[harmonic transition-state theory on rev-vdW-DF2] reaction Co(Cp)* → Co* + (Cp)* on Si-terminated CoSi2(111) (remark: this method missed its lab check on barriers): log10 of the forward rate constant in s⁻¹ (200 °C) = -2.0, log10 of the forward rate constant in s⁻¹ (300 °C) = 0.6, log10 of the forward rate constant in s⁻¹ (400 °C) = 2.4, log10 of the backward rate constant in s⁻¹ (300 °C, per site at unit coverages) = 10.4
[ωB97X-D3(BJ)] gaseous CoCp(NH3)⁻, quartet, in loosely held pieces, anion of: ammine(cyclopentadienyl)cobalt (remark: a structure keeps a stray imaginary mode; the ion is at best metastable): zero-point energy = 3.155 eV
[ωB97M-V without VV10//ωB97X-D3(BJ)] gaseous RuF2, name: ruthenium difluoride: dipole moment = 0.00 D
[optB88-vdW//rev-vdW-DF2] I loss from Ta(NH)I2* to give Ta(NH)I* and I* on the N-terminated (10-11) facet of epsilon-TaN (remark: this method puts whole depositions too far uphill): reaction energy (each species adsorbed separately) = -0.10 eV
[PBEsol ΔSCF on r2SCAN+rVV10 geometries] low-cristobalite SiO2 (101) facet terminated by single silanols at 4.9/nm², N atom (in Cl2H3HfN2; bonded to H, N and Hf; accepting an H bond from O) of the adsorbed product of the step O-HfCl3* + N2H4 → O-HfCl2(NHNH2)* + HCl (earlier: HfCl4 binds at O-H and loses Cl as HCl), at a coverage of 0.61/nm² (remark: not checked against measurements; the product may have lower forms): core-level N 1s binding-energy shift (relative to N bonded to 2 H and N in gaseous N2H4) = -1.27 eV
[r2SCAN] Ru at the Σ19 (116)[1-10] STGB in bcc Mo, on the Mo site under the strongest compression, 1 solute/0.61 nm² (remark: this method missed its lab check): segregation energy from a substitutional site in bulk Mo (negative if bound) = -1.17 eV
[DD-RSH-CAM + a hydrogenic model with r2SCAN's band mass] zinc-blende InP (No. 216), Te substitutional on P (remark: this method missed its lab check): transition level above valence band (+1/0) = 1.45 eV, transition level below conduction band (+1/0) = 0.00 eV; vs lab value: InP (F-43m): defect level below the conduction band 7 meV (for Te, donor), defect level below the conduction band 8 meV (for Te, donor)
[r2SCAN+rVV10] bare (110) face of tungsten, H2 adsorbed on a full inhibitor layer of butylphosphonic acid (bound by BuPO3H2 → PC4H10O3* + ½ H2; 5.4 per nm²), 1.48 nm² supercell: shortest distance from the molecule's H to the surface's W = 1.83 Å, elongation of the molecule's most stretched H-H bond on adsorption = 18 %, net Bader charge of the adsorbed molecule = -0.13 e